Computed values

Within HISS, a Si dangling bond (backed by three Si, a centre of the Pb family) with added H near the interface of model 3 of the SiO2/Si(001) interface (depth in Si = 0.9 Å, relative to interface 1) (remark: one site in one model; shallow levels aren't counted; a lower structure may be missing) is found to have a q for all EF within the Si band gap of 0.00 e.